Task: estimate the HSE06 result for Ta on the Hf site in ferroelectric orthorhombic hafnium oxide (charge -2, spin 1/2, about C1 symmetry, nucleus: Ta with 6 O at 2.06 to 2.37 Å, part of the defect and with the most spin) (remark: this charge is never the stable one; the electron may be partly the host's own).
Answer: atomic spin population (Voronoi partitioning) 0.641 electrons, l = 0 projected spin population in the atom's PAW sphere 0.108 electrons, site-projected net spin of p character (PAW sphere) 0.001 electrons, atomic d spin population ρd (PAW sphere) 0.586 electrons and f-projected spin magnetization within the atom's PAW sphere 0.001 electrons